When a pair made of a S substitutional and a Sn substitutional (S$_{\mathrm{Ge}}$–Sn$_{\mathrm{Ge}}$) in Ge (energetically preferred configuration in each charge state) is calculated with r²SCAN, the relaxation volume (charge +1, Fermi level at the valence band top) is 16.5 Å³, the relaxation volume (charge +1, Fermi level at the conduction band bottom) is 23.9 Å³, the slope of the formation energy with tensile biaxial strain in the (001) plane (charge +1, Fermi level at the valence band top) is -96 meV/%, the slope of the formation energy with tensile strain under uniaxial stress along [110] (charge +1, Fermi level at the valence band top, minimum over orientations) is -61 meV/% and the slope of the formation energy with tensile strain under uniaxial stress along [110] (charge +1, Fermi level at the valence band top, maximum over orientations) is -33 meV/%.

We ran HISS on substitutional oxygen on the carbon site in the vicinity of the polar-face 4H-SiC/SiO$_2$ interface (4.2 Å into the 4H-SiC from its (0001) silicon-face interface with SiO$_2$ (interface 1)) (remark: one site in one model; shallow levels aren't counted) and found that its stable charge with the Fermi level at the VBM of 4H-SiC is 2 e and its stable charge with the Fermi level at the CBM of 4H-SiC is 0.00 e.

When the band of the O-H stretch of weakly hydrogen-bonded OH bonded to Si (the lower in wavenumber of 2 such; 2 modes per cell) at the reacting site before the step Ru(chd)(CO)3 → Ru(chd)(CO)2* + CO (chd = 1,3-cyclohexadiene) on Q³ α-cristobalite SiO$_2$(101) surface (4.9 SiOH nm⁻²) (supercell cross-section 1.6 nm²) is calculated with rev-vdW-DF2, the mean length of the stretching bonds is 0.981 Å.

When CH2 adsorbed on Ir(111) precovered with 3.1 acac per nm² (1.61 nm² cell, acac: acetylacetonate) is calculated with rev-vdW-DF2 (remark: this method missed its lab check on clean surfaces; the layer rearranges into a lower form than its reference; an adsorbed state may be short-lived; the layer has a lower arrangement that the search missed; the search may have missed a lower arrangement of the layer; the clean surface's cell may differ in width), the change in adsorption energy from the clean surface (positive if weaker) is 0.33 eV.

We ran a mean-field microkinetic model on optB88-vdW//rev-vdW-DF2 (worse than guessing on published processes) on thermal ALD of RuAl on Al-terminated RuAl(100) from Ru(acac)3, then AlH3(N(CH3)3) (doses: 10 Pa for 2 s then 100 Pa for 10 s, with 5 s purges, acac: acetylacetonate) (remark: this model missed its lab check; the model has no sink for the precursor's carbon, so any that stays limits growth; some by-products' volatility is assumed; saturation is unsure, as dense layers rebuild the surface; no growth of RuAl, with solid Al2O3 favoured; that may be false, as this functional puts deposition too far uphill; not yet steady) and found that its net Ru growth per cycle (100 °C) is 0.048 atoms/nm².

When wurtzite-structure AlN containing 8.33 at.% calcium and 8.33 at.% hafnium relative to total cations ((0001) film, ε$_{xx}$ = ε$_{yy}$ = -2%, single SQS cell (Al$_{40}$Ca$_4$Hf$_4$N$_{48}$), lowest unconstrained switching pathway found, 48 f.u. switched) is calculated with r²SCAN (remark: not checked against measurements), the switching barrier is 77.0 meV per formula unit.

When VAl$_3$ (I4/mmm) (D0₂₂, (001)[010] shear, other stress components relaxed) is calculated with RPBE, the true shear stress (at 21% shear strain) is 15.1 GPa.

When a surface Co atom (bonded to 9 Co, and to Ti of the adsorbate; 0.1 Å below the adsorbate-free surface's top heavy atom; one of 2 alike) beside the adsorbed product of the step TiCl3* → TiCl2* + Cl* (earlier: TiCl4 dissociates at its bond to Cl) on pristine Co(0001) (adsorbed at an areal density of 1.19/nm²) is calculated with r2SCAN ΔSCF on r2SCAN+rVV10 geometries (remark: its lab check passed, but had no case like this; its calibration, in a metal, may not carry over; the product may have lower forms; about the mean of a spin-split line), the core-level Co 2p3/2 binding energy (from the Fermi level, calibrated to one measured line) is 778.51 eV.

We ran RPBE on r2SCAN geometries on Fe in solid solution in MoSi$_2$ (I4/mmm) (chemical potentials bounded by the elemental phases or spontaneous vacancy formation, competing compounds not considered) (remark: not checked against measurements; may not be converged with the cell's size; this route is in doubt) and found that its equilibrium activation energy of diffusion as an interstitial, from its most stable site (Mo-rich) is 4.62 eV and its equilibrium activation energy of diffusion as an interstitial, from its most stable site (Si-rich) is 5.82 eV.

When SiH$_3$Cl(ad) → SiH$_2$Cl(ad) + H(ad) on Ni/Si-terminated NiSi(111) precovered with CO at 8.6 × 10¹⁴ cm⁻² (cell cross-section 1.16 nm^2) is calculated with harmonic transition-state theory on RPBE//rev-vdW-DF2 (remark: the surface itself rearranges; the reactant is unbound in this method, so this means little), the log10 of the forward rate constant in s⁻¹ (200 °C) is -2.6, the log10 of the forward rate constant in s⁻¹ (300 °C) is -0.2 and the log10 of the forward rate constant in s⁻¹ (400 °C) is 1.5.

When Fe migration by the interstitial mechanism in WSi2 (I4/mmm) is calculated with RPBE on r2SCAN geometries, the magnetic moment of Fe (at the transition state) is 0 μB.

When Al-site Au (Au$_{\mathrm{Al}}$) in AlN (charge -1, spin 1/2, about C3v symmetry, nucleus: N with 4 Al at 1.88 to 1.91 Å, 4.78 Å from the atom with the most spin, mean of 3 alike) is calculated with DD-PBE0 on HSE06 geometries, the isotropic ¹⁴N hyperfine coupling a is 2.38 MHz, the axial ¹⁴N hyperfine coupling b (A∥ = a + 2b) is 0.81 MHz, the quadrupole coupling eQVzz/h of ¹⁴N is -0.14 MHz and the net spin on the atom (in its Voronoi cell) is 0.014 electrons.

When a surface Al atom (bonded to 9 Al, and to Al of the adsorbate; level with the adsorbate-free surface's top heavy atom; one of 2 alike) beside the adsorbed product of the step AlHMe2 → AlMe2* + H* on pristine Al(111) (adsorbed at an areal density of 0.91/nm²) is calculated with r2SCAN ΔSCF on r2SCAN+rVV10 geometries (remark: its lab check passed, but had no case like this; the product may have lower forms), the core-level Al 2p3/2 binding energy (from the Fermi level, calibrated to one measured line) is 72.46 eV, the core-level Al 2p3/2 binding-energy shift (relative to the substrate's own line) is -0.19 eV, the initial-state part of the Al 2p3/2 shift (relative to the substrate's own line) is -0.18 eV and the final-state (screening) part of the Al 2p3/2 shift (relative to the substrate's own line) is -0.01 eV.

We ran PBEsol on rescaled r2SCAN geometries on Ar migration by the interstitial mechanism in Ni2Si (Pnma) (at rest Ar takes a site of Si and pushes that atom out) (remark: not checked against measurements; the whole cell distorts with the interstitial, so it may depend much on the cell's size; the small cell strains the interstitial, raising its energy; the small cell strains the saddle, raising its energy; one hop wasn't confirmed by a DFT saddle, so a barrier may be higher; a lower path may have been missed; reaching this path from the most stable site may cost more) and found that its migration barrier for diffusion along [010] (without zero-point energy) is 0.71 eV and its migration barrier for diffusion along [010] (with zero-point energy from r2SCAN) is 0.70 eV.

We ran LAK on r2SCAN geometries on a Zn atom (bonded to 3 O; to 4 O without the defect; 2.96 Å from the defect) at interstitial H (charge -1; as H on metal; nearest metals Zn at 1.6 Å, Zn at 1.9 Å, In at 2.2 Å, Zn at 3.0 Å and Zn at 3.1 Å) in amorphous oxide of In and Zn in the atomic ratio 1:3 (remark: such values missed their lab check; a learned potential made the glass; usually not the lowest form at this charge) and found that its quadrupole coupling C_Q of ⁶⁷Zn is 51.5 MHz.

When a pair made of Al-site C and Al-site Zr (C$_{\mathrm{Al}}$–Zr$_{\mathrm{Al}}$) in corundum (Al$_2$O$_3$) (charge +1, spin 1/2, about C3 symmetry, nucleus: Al with 6 O at 1.84 to 1.96 Å, 2.96 Å from the atom with the most spin, mean of 3 alike) is calculated with r2SCAN on HSE06 geometries (remark: this charge is never the stable one; the isotropic part lacks core polarization), the isotropic ²⁷Al hyperfine coupling a is 5.60 MHz and the axial ²⁷Al hyperfine coupling b (A∥ = a + 2b) is 0.93 MHz.

We ran transition-state theory with Eckart tunneling on r2SCAN-D4//ωB97X-D3(BJ) on the gas-phase abstraction WH2Cp2 + Br → WHCp2 + HBr (remark: not checked against measurements; in ωB97M-V at 300 °C it's limited by collisions, so only an upper bound; overstated, as the saddle lies below the reactants; strong spin-orbit coupling is left out) and found that its log10 of the rate constant in cm³ molecule⁻¹ s⁻¹ (100 °C, high-pressure limit) is -9.6, its log10 of the rate constant in cm³ molecule⁻¹ s⁻¹ (200 °C, high-pressure limit) is -9.5, its log10 of the rate constant in cm³ molecule⁻¹ s⁻¹ (300 °C, high-pressure limit) is -9.5 and its log10 of the rate constant in cm³ molecule⁻¹ s⁻¹ (400 °C, high-pressure limit) is -9.4.

When an In atom (neighbours O at 2.13, 2.14, 2.14, 2.21 and 2.21 Å; H at 1.92 Å; nearest metal Ga at 3.17 Å; 1.92 Å from the defect) at interstitial H (charge -1; as H on metal; nearest metals In at 1.9 Å, In at 1.9 Å, In at 2.8 Å, Ga at 3.0 Å and Ga at 3.1 Å) in amorphous multicomponent oxide with In, Ga and Zn cations in a mole ratio of 2:3:1 is calculated with r²SCAN (remark: such values missed their lab check, which had only other elements; a learned potential made the glass; usually not the lowest form at this charge; includes a lasting rearrangement of the glass), the quadrupole coupling C_Q of ¹¹⁵In is 127 MHz and the field-gradient asymmetry η is 0.44.

We ran r²SCAN on an additional He atom in a-WN (in one cell, at the most stable site, with nearby atoms N 2.18, N 2.20, N 2.40, W 2.68, W 2.81, W 2.93, W 3.00, W 3.01, W 3.07, W 3.10, W 3.28, W 3.40 Å away, without zero-point energy) (remark: not checked against measurements; a learned potential made the glass) and found that its solution energy at the most stable site (per atom, from He gas) is 0.85 eV.

When a (111) superlattice of perovskite CaTiO3 and CaHfO3 (1 and 1 cation planes in turn, stress-free, space group P21/c, pseudocubic axes a ≤ b ≤ c, single domain at 0 K and fixed strain) is calculated with LDA (remark: the same calculation in r2SCAN+rVV10 missed its lab check; r2SCAN+rVV10 overestimates undoped CaTiO3's permittivity), the permittivity between fields of ±1 MV/cm (normal to the layers) is 43.8, the polarization induced by 1 MV/cm (normal to the layers) is 3.79 μC/cm² and the energy density stored at 1 MV/cm (normal to the layers) is 1.89 J/cm³.

We ran r2SCAN-D4/SMD//B3LYP-D4 on the aqueous cleavage of the Zr-O bond of Zr(OH)3-OZr(OH)3 (a cluster model of ZrO2) by HO2⁻ (keeping its O-O bond) (3 further explicit waters, etchant at 1 mol/L, a path on which the metal first binds the new group) (remark: this method missed its lab check; includes the metal's uptake of water; the metal may hold too few waters; forms with a further bridge, which can be much lower, were left out) and found that its Gibbs energy of the reactant complex relative to the separated reactants (25 °C) is -90.0 kJ/mol, its Gibbs energy of the first transition state relative to the separated reactants (Zr-O forms, 25 °C) is -76.3 kJ/mol, its Gibbs energy of the first intermediate relative to the separated reactants (with the bond whole and a new group other than water on the metal, 25 °C) is -114.2 kJ/mol, its Gibbs energy of the second intermediate relative to the separated reactants (with the bond whole and a new group other than water on the metal, 25 °C) is -123.4 kJ/mol, its Gibbs energy of the third transition state relative to the separated reactants (H transfer, 25 °C) is -86.1 kJ/mol and its Gibbs energy of the third intermediate relative to the separated reactants (with the bond whole and a new group other than water on the metal, 25 °C) is -137.4 kJ/mol.

When a pair made of a vacancy on the O sublattice and H at an interstitial site (V$_{\mathrm{O}}$–H$_{\mathrm{i}}$) in wurtzite BeO (defect charge +1, point group C3v) is calculated with HSE06 at r2SCAN's lattice (remark: the H fills the vacancy), the mean distance from H to 3 Be neighbours (for the defect's H) is 1.782 Å.

We ran r²SCAN on Br trapped at a vacancy of N in WN (Pm-3m) (Br next to 4 W and 8 N, including the vacancy's formation, Br taken from Br2 gas, removed N referred to the pure element) (remark: not checked against measurements; the small cell strains the trapped impurity, raising its energy) and found that its solution energy (without zero-point energy) is 5.40 eV and its solution energy (with zero-point energy) is 5.44 eV.

We ran rev-vdW-DF2 on H$_2$O$_2$* → 2 OH* on Mo(110) with 2.3 EtCp/nm² preadsorbed (cell cross-section 1.75 nm^2) (remark: this method missed its lab check on clean surfaces' barriers; any barrier to entering the layer is left out; no saddle, as the path falls straight to the products; the top lies below the separated reactants or products) and found that its energy of the proposed path's top relative to the gas-phase reactant is -0.52 eV.

When the reaction Si-H + HBr → Si-Br + H2 of one molecule with one Si-H bond in hydrogenated a-SiC containing 42 atom % H (Si$_{40}$C$_{44}$H$_{60}$ supercell) (averaged over 3 representative bonds) is calculated with PBE0-D3(BJ) on r2SCAN+rVV10 geometries (remark: barely checked against measurements; the glass is a bond-switching model; probably about 0.2 eV too low, to judge by coupled cluster on molecules; a higher saddle may lie on the way; at some sites it includes a lasting rearrangement of the glass), the transition-state energy (relative to the free gas and the empty glass) is 1.52 eV.

We ran r2SCAN molecular dynamics on the recoil ejection of RuCl from the surface of ruthenium (0001) (clean starting surface, added chlorine coverage 7.9 nm⁻²) (kick along the outward normal to the group fragment of 1 Ru and 1 Cl as a whole with ligands that it shared with its neighbours, which has 9 Ru-Ru, 2 Ru-Cl and 2 Cl-Ru bonds to the surface and whose Ru lies 2.09 Å below the highest atom, 0.76 nm² cell at 0 K, one trajectory after a recoil of 10.08 eV) and found that its greatest force pulling the fragment of 1 Ru and 1 Cl back is 3.66 eV/Å, its rise of the fragment of 1 Ru and 1 Cl at the greatest force is 1.06 Å, its angle of its flight from the normal (as the fragment of 1 Ru and 1 Cl comes clear) is 17 degrees, its kinetic energy of its lateral motion (as the fragment of 1 Ru and 1 Cl comes clear) is 0.07 eV, its kinetic energy of its rotation and vibration (as the fragment of 1 Ru and 1 Cl comes clear) is 0.17 eV and its kinetic energy of the slab (as the fragment of 1 Ru and 1 Cl comes clear) is 1.23 eV.

When CH$_3$CNCH$_3$/NiAl(100) (Al-terminated) is calculated with optB88-vdW//rev-vdW-DF2 (remark: the same calculation in rev-vdW-DF2 missed its lab check), the formation energy (against CH4(g), NH3(g) and H2(g)) is 1.17 eV.

We ran rev-vdW-DF2 on an adsorbed tantalum cluster of 3 atoms on single-layer WS$_2$ (lowest-energy structure found, unreacted with the surface) (remark: the same calculation in r2SCAN+rVV10 missed its lab check; the intact adatom is only metastable; rests on an intact structure that is metastable against reacting with the surface) and found that its binding energy per atom against isolated adatoms (positive if bound) is 2.54 eV.

When an additional O atom in a-Ti$_{42}$C$_{17}$N$_{41}$ (single-cell value without ZPE, topmost saddle of the optimal percolation path, neighbors Ti (1.85 Å), Ti (2.02 Å), Ti (2.12 Å)) is calculated with r²SCAN (remark: not checked against measurements; an unconverged hop may be higher; for H in metallic glasses such barriers are mostly above the measured ones; a learned potential made the glass), the activation energy of permeation (per atom, from triplet O2 gas) is -0.63 eV.

We ran PBEsol on HSE06 geometries on Al on Zr's site next to Ta on Hf's site in HfZrO4 (Pc) (polar orthorhombic phase, Hf and Zr in alternate (001) planes, charge +1, spin 1/2, about C1 symmetry, nucleus: Zr with 7 O at 2.04 to 2.48 Å, 2.48 Å from the atom with the most spin) (remark: not checked against measurements; a lower, rearranged state exists) and found that its quadrupole coupling eQVzz/h of ⁹¹Zr is -34.4 MHz.

When the Ni adatom on freestanding 1L β-arsenene is calculated with rev-vdW-DF2 (remark: such values missed their lab check), the transition level above valence band (0/-1) is 1.83 eV, the transition level below conduction band (0/-1) is -0.27 eV and the transition level relative to the vacuum level (0/-1) is -3.66 eV.

When the gas-phase ligand exchange WH3Cl2 + SiH4 → WH4Cl + SiH3Cl is calculated with r2SCAN-D4//ωB97X-D3(BJ) (remark: not checked against measurements; strong spin-orbit coupling is left out), the activation enthalpy at 298 K (from separated reactants, doublet path) is 73.2 kJ/mol.